Computed values

At the PBEsol level, Ta2In3 (P4/m) shows a ΔH_f of 0.2 eV atom⁻¹.
At the PBEsol level, Nb4BCS2 (P-3m1, no. 164) shows a ΔH_f of -1.0 eV atom⁻¹.
According to PET-OMat-S (machine-learned potential), Ti2VC2N (I4mm, no. 107) has a ΔH_f of -1.0 eV atom⁻¹.
According to PBE, BaSrZr2O6 (P4/mmm) (remark: doubtful: it includes the strain energy of another functional's geometry) has a ΔH_f of -3.3 eV atom⁻¹.
At the vdW-DF-cx level, HfTiN2 (C2/m) shows a ΔH_f of -2.1 eV atom⁻¹.
According to LDA, SiGe3 (Cmcm) has a ΔH_f of 0.0 eV atom⁻¹.
At the PBEsol+D3 level, AlGa4PAs4 (Cm, no. 8) shows a ΔH_f of -0.4 eV atom⁻¹.
At the PBE level, In2AsSb (P-4m2, no. 115) shows a ΔH_f of -0.2 eV atom⁻¹.
In experiments on SiC (phase not stated), the formation enthalpy is -15 kcal/mol, or -0.325 eV/atom (298 K). At the PBE level, 57R-SiC shows a ΔH_f of -0.3 eV atom⁻¹.
At the PBE level, Tb5CoBi3 (P63/mcm, no. 193) shows a ΔH_f of -0.6 eV atom⁻¹.
At the rev-vdW-DF2 level, H12CuSnN2O6 (P-1, no. 2) shows a ΔH_f of -0.9 eV atom⁻¹.
According to PBEsol, InAlO3 (R32) has a ΔH_f of -2.3 eV atom⁻¹.
According to r2SCAN, In4SiO8 (C2/m) has a ΔH_f of -1.9 eV atom⁻¹.
At the PET-OMAD-S (machine-learned potential) level, Hf2Si2PCl (P4mm) shows a ΔH_f of -0.9 eV atom⁻¹.
At the SCAN level, Y3GaN4 (R-3m, no. 166) (remark: doubtful: it includes the strain energy of another functional's geometry) shows a ΔH_f of -1.5 eV atom⁻¹.
At the r2SCAN+D3(BJ) level, SnSi2 (I41/amd) shows a ΔH_f of 0.4 eV atom⁻¹.